DFT results

GGA-PBE run on orthorhombic Al₄Cu₂NiAg (Pmmm), +4.5% biaxial strain in (001), no Poisson relaxation finished: DOS within ~0.2 eV of EF = 0.264 states/eV per atom, elastic strain energy = 40.98 meV atom⁻¹, ⟨σ∥⟩ (tension positive) = 9.467 GPa
GGA-PBEsol run on tetragonal Al₂Nb (I4/mmm) finished: volume = 16 A^3/atom